Q: What does PBE0-D3(BJ)//ωB97X-D3(BJ) give for e + GeClI2 → Cl + GeI2+ + 2e (dissociative ionization, gas phase) (remark: not checked against measurements)?
A: The thermochemical threshold at 0 K is 11.15 eV.

Q: What does B2GP-PLYP-D3(BJ)//ωB97X-D3(BJ) give for electron-impact ion-pair formation from gas-phase Ru(OH)2 yielding Ru(OH)⁺ and OH⁻ (remark: not checked against measurements)?
A: The thermochemical threshold at 0 K is 9.88 eV.

Task: estimate the CCSD(T)//ωB97X-D3(BJ) result for the gas-phase dissociative electron attachment e⁻ + MeSO3H → CH3SO2⁻ + OH (parent molecule: methanesulfonic acid) (remark: not checked against measurements).
Answer: thermochemical threshold at 0 K 1.31 eV

Task: estimate the CCSD(T)//ωB97X-D3(BJ) result for OH⁻ formation via the gas-phase ion-pair process Cu(OH) + e → OH⁻ + Cu⁺ + e (remark: not checked against measurements).
Answer: thermochemical threshold at 0 K 9.21 eV

Q: What does ωB97M-V//ωB97X-D3(BJ) give for the gas-phase ion-pair formation e⁻ + SnH(NMe2) → Sn(NMe2)⁺ + H⁻ + e⁻ (remark: not checked against measurements)?
A: The thermochemical threshold at 0 K is 8.28 eV.

Task: estimate the PBE0-D3(BJ)//ωB97X-D3(BJ) result for the gas-phase DEA reaction InHCl + e⁻ → InCl + H⁻ (remark: not checked against measurements).
Answer: thermochemical threshold at 0 K 0.20 eV

Q: What does ωB97M-V//ωB97X-D3(BJ) give for dissociative electron attachment to gas-phase Ir(SiH3)(CO)2 forming SiH3⁻ and Ir(CO)2 (remark: not checked against measurements; includes a large, rough spin-orbit shift)?
A: The thermochemical threshold at 0 K is 1.25 eV.

Task: estimate the B2GP-PLYP-D3(BJ)//ωB97X-D3(BJ) result for the gas-phase dissociative ionization e⁻ + TiOF2 → TiOF + F⁺ + 2 e⁻ (remark: not checked against measurements).
Answer: thermochemical threshold at 0 K 23.81 eV

Task: estimate the ωB97M-V//ωB97X-D3(BJ) result for the gas-phase dissociative electron attachment e⁻ + ZrCl3(NEt2) → ZrCl2(NEt2) + Cl⁻ (remark: not checked against measurements).
Answer: thermochemical threshold at 0 K 1.44 eV

Task: estimate the r2SCAN-D4//ωB97X-D3(BJ) result for the gas-phase ion-pair formation e⁻ + NHCl2 → NCl2⁺ + H⁻ + e⁻ (remark: not checked against measurements).
Answer: thermochemical threshold at 0 K 12.45 eV

Q: What does r2SCAN-D4//ωB97X-D3(BJ) give for the gas-phase dissociative ionization e⁻ + c-C4H2F4 → C4HF4⁺ (SMILES FC1(F)[C]=CC1(F)F) (rearranged) + H + 2 e⁻ (parent molecule: 3,3,4,4-tetrafluorocyclobutene)?
A: The thermochemical threshold at 0 K is 12.26 eV.

Task: estimate the B2GP-PLYP-D3(BJ)//ωB97X-D3(BJ) result for the TiF(OH)2⁻ + OH channel of dissociative attachment to TiF(OH)3 in the gas phase (remark: not checked against measurements).
Answer: thermochemical threshold at 0 K 4.20 eV

Q: What does PBE0-D3(BJ)//ωB97X-D3(BJ) give for the gas-phase dissociative ionization e⁻ + Hdmap → CH3CH(CH2)OH⁺ (rearranged) + NMe2 + 2 e⁻ (parent molecule: 1-dimethylamino-2-propanol)?
A: The thermochemical threshold at 0 K is 9.03 eV.

Q: What does B2GP-PLYP-D3(BJ)//ωB97X-D3(BJ) give for e + SiF2(SH) → F + SiF(SH)+ + 2e (dissociative ionization, gas phase) (remark: not checked against measurements)?
A: The thermochemical threshold at 0 K is 13.92 eV.

Task: estimate the ωB97M-V//ωB97X-D3(BJ) result for the gas-phase ion-pair formation e⁻ + BCl(NEtMe) → BCl⁻ + NEtMe⁺ (rearranged) + e⁻ (remark: not checked against measurements).
Answer: thermochemical threshold at 0 K 8.84 eV

Task: estimate the ωB97M-V//ωB97X-D3(BJ) result for the gas-phase dissociative electron attachment e⁻ + Nb(NtBu)Cl3 → NbCl3 + NtBu⁻ (remark: not checked against measurements; the double hybrid and the other functionals disagree).
Answer: thermochemical threshold at 0 K 5.18 eV

Q: What does CCSD(T)//ωB97X-D3(BJ) give for the gas-phase DEA reaction CoOBr2 + e⁻ → CoOBr + Br⁻ (remark: not checked against measurements; some of this molecule's thresholds have a large triples correction)?
A: The thermochemical threshold at 0 K is -1.89 eV.

Task: estimate the ωB97M-V//ωB97X-D3(BJ) result for the gas-phase ion-pair formation e⁻ + AcOnBu → CH3CH2CH2CH2OCO⁺ + CH3⁻ + e⁻ (parent molecule: butyl acetate) (remark: not checked against measurements).
Answer: thermochemical threshold at 0 K 10.78 eV

Q: What does CCSD(T)//ωB97X-D3(BJ) give for the gas-phase DEA reaction CHF2O + e⁻ → HCOF + F⁻ (parent molecule: difluoromethoxy radical) (remark: not checked against measurements)?
A: The thermochemical threshold at 0 K is -2.31 eV.

Task: estimate the r2SCAN-D4//ωB97X-D3(BJ) result for the gas-phase dissociative electron attachment e⁻ + Ru(CO)3(CNMe) → Ru(CO)2(CNMe)⁻ + CO (CNMe: methyl isocyanide) (remark: not checked against measurements).
Answer: thermochemical threshold at 0 K 0.48 eV

Q: What does B2GP-PLYP-D3(BJ)//ωB97X-D3(BJ) give for e + BBrI → Br + BI+ + 2e (dissociative ionization, gas phase) (remark: not checked against measurements)?
A: The thermochemical threshold at 0 K is 12.07 eV.

Task: estimate the PBE0-D3(BJ)//ωB97X-D3(BJ) result for e + CHClI → I + CHCl+ + 2e (dissociative ionization, gas phase) (remark: not checked against measurements).
Answer: thermochemical threshold at 0 K 11.65 eV

Task: estimate the B2GP-PLYP-D3(BJ)//ωB97X-D3(BJ) result for the gas-phase electron-impact dissociative ionization HfF3Cl + e⁻ → Cl⁺ + HfF3 + 2e⁻ (remark: not checked against measurements).
Answer: thermochemical threshold at 0 K 18.19 eV

Q: What does CCSD(T)//ωB97X-D3(BJ) give for the electron-induced heterolytic cleavage AlCl(NH2) → Al(NH2)⁺ + Cl⁻ in the gas phase (remark: not checked against measurements)?
A: The thermochemical threshold at 0 K is 8.22 eV.

Q: What does CCSD(T)//ωB97X-D3(BJ) give for the gas-phase dissociative ionization e⁻ + HfMeCl3 → HfMeCl2⁺ + Cl + 2 e⁻ (remark: not checked against measurements)?
A: The thermochemical threshold at 0 K is 12.69 eV.

Q: What does ωB97M-V//ωB97X-D3(BJ) give for the gas-phase ion-pair formation e⁻ + Ru(allyl)Cl(CO)3 → RuCl(CO)3⁻ + allyl⁺ + e⁻ (remark: not checked against measurements)?
A: The thermochemical threshold at 0 K is 8.01 eV.

Q: What does r2SCAN-D4//ωB97X-D3(BJ) give for the gas-phase dissociative electron attachment e⁻ + SiF2(NHtBu) → SiF(NHtBu)⁻ + F (remark: not checked against measurements)?
A: The thermochemical threshold at 0 K is 4.85 eV.

Q: What does B2GP-PLYP-D3(BJ)//ωB97X-D3(BJ) give for the gas-phase ion-pair formation e⁻ + WHF → WF⁺ + H⁻ + e⁻ (remark: not checked against measurements)?
A: The thermochemical threshold at 0 K is 10.49 eV.

Task: estimate the B2GP-PLYP-D3(BJ)//ωB97X-D3(BJ) result for the gas-phase dissociative electron attachment e⁻ + Ga(SiH3)2 → Ga(SiH3)⁻ + SiH3 (remark: not checked against measurements).
Answer: thermochemical threshold at 0 K 0.91 eV

Q: What does PBE0-D3(BJ)//ωB97X-D3(BJ) give for the gas-phase dissociative electron attachment e⁻ + CH2(SiMe3)2 → (CH3)3SiCH2Si(CH2)(CH3)2 + H⁻ (parent molecule: bis(trimethylsilyl)methane) (remark: not checked against measurements)?
A: The thermochemical threshold at 0 K is 3.58 eV.

Q: What does r2SCAN-D4//ωB97X-D3(BJ) give for the gas-phase ion-pair formation e⁻ + NiHCl → NiH⁺ + Cl⁻ + e⁻ (remark: not checked against measurements)?
A: The thermochemical threshold at 0 K is 8.67 eV.

Q: What does CCSD(T)//ωB97X-D3(BJ) give for the gas-phase dissociative ionization e⁻ + InClBr → InBr + Cl⁺ + 2 e⁻ (remark: not checked against measurements)?
A: The thermochemical threshold at 0 K is 14.73 eV.